When a (001) film of ZrAg4 (about 14 Å thick ({110} on the underlying cubic axes)) is calculated with HSE12+SOC, the computed band gap is 0.0 eV.

We ran N12 on the V_Ag⁰ defect (next to 9 Ag and 3 Al) in Ag3Al (C2/c) (32-site supercell) and found that its density of states within about 0.4 eV of the Fermi level is 0.300 states/eV per atom.

When CeGe2Rh2(100) (I4/mmm) (film thickness 4.1 Å) is calculated with GGA-PBEsol (remark: doubtful), the magnetic moment is 0.1 μB per atom.

We ran AM05 on Ag3PS3 (R3c) and found that its computed band gap is 1.2 eV.

We ran r²SCAN on BaMgBiF (P4/nmm) and found that its formation energy is -2.1 eV per atom.

When pyrite iridium(IV) oxide is calculated with r2SCAN+SOC, the density of states within about 0.4 eV of the Fermi level is 0.584 states/eV per atom.

We ran GW (G0W0@PBEsol) on Ga2In3N8Sc3 (C2/m) and found that its computed widest gap near the Fermi level is 1.936 eV and its computed gap between filled and empty levels is 1.936 eV.

We ran r²SCAN on the V_Sn⁰ defect (next to 2 Au, 3 Cu, 1 In and 3 Sn) in Au2Cu3InSn6 (Cm) (supercell size: 36 atoms, reference: pure elements) and found that its formation energy is 0.1 eV.

We ran LAK on AlAsCdSe(11-20) (R3m) (film thickness 8.2 Å) and found that its ionization energy is 5.8 eV.

When the Fe_V defect in 1T-vanadium(IV) sulfide (x_Fe = 11.1%) is calculated with r2SCAN+D3(BJ) (remark: doubtful), the lattice constant a is 3.255 Å, the lattice constant c is 5.703 Å, the mean distance from the doped site to its 6 nearest neighbours is 2.282 Å and the change in volume per atom is 0.400 %.

We ran vdW-DF3-opt2 on a nanosheet of Nb7S12 (C2/m) (1-layer) and found that its work function is 6.2 eV.

We ran HLE17 on the V_H⁰ defect (site 4 of 4) in FH4MnO5P (P-1) (24-site supercell) and found that its net spin moment of the cell is 9 μB and its largest spin moment on one atom is 4.685 μB.

When undoped CdSiAs2 (chalcopyrite, I-42d) is measured, the band gap is 1.55 eV (298 K, direct). We ran HSE on the Tl_Cd defect in chalcopyrite cadmium silicon diarsenide (I-42d) (x_Tl = 12.5%) and found that its computed widest gap near the Fermi level is 0.690 eV and its computed gap between filled and empty levels is 0.000 eV.

When the Zr_Lu defect in Lu2MoO6 (I-42m) (sublattice concentration 1/8) is calculated with WC, the net spin moment of the cell is 1 μB and the largest spin moment on one atom is 0.550 μB.

When the V_As⁰ defect (site 2 of 2) in AsNb2P (C2) (36-site supercell) is calculated with HSE, the computed gap between filled and empty levels is 0.000 eV.

When the (110) surface of NbW2Ge2Si4 (I4mm) (9.2 Å film) is calculated with HSE, the density of states within about 0.2 eV of the Fermi level is 0.415 states/eV per atom.